Computed values

- hydroxylated monoclinic HfO2(-111), with 2.3 terminal OH, 2.3 bridging OH and 2.3 H2O per nm², one impact of a neutral 50 eV Ar atom, incident along the normal, on a line that passes 1.16 Å from H 0.2 Å above the top and 1.18 Å from O 0.3 Å below the top, slab at 0 K: r²SCAN molecular dynamics (remark: one trajectory, not a mean) greatest depth of the Ar (below the host's highest atom, negative above it) 1.97 Å, closest approach of the projectile to any H atom 1.63 Å, closest approach of the projectile to any Hf atom 1.69 Å, closest approach of the projectile to any O atom 1.68 Å
- initially bare Cu(111), after adding 9.1 Cl per nm², one impact of a neutral 50 eV Ar atom, incident along the normal, aimed at a point 0.1 Å from the highest Cu atom, on a line that passes 1.83 Å from Cl 1.6 Å above the top and 1.97 Å from Cl 1.6 Å above the top, slab at 0 K: RPBE molecular dynamics (remark: not checked against measurements; one trajectory, not a mean) greatest depth of the Ar (below the host's highest atom, negative above it) -1.11 Å, greatest recoil energy of any of the slab's atoms 32.47 eV